O3 adsorbed on Ru(0001) precovered with 1.3 chd per nm², 1.59 nm² cell, chd: 1,3-cyclohexadiene
functional: rev-vdW-DF2
remark: includes a transfer of charge that depends on the cell, and is probably overstated; an adsorbed state may be short-lived; only a state on top of the layer, and a chemisorbed one may have been missed; it may split as it lands; the search may have missed a lower arrangement of the layer
longest O-O bond length in the adsorbate: 1.33 angstrom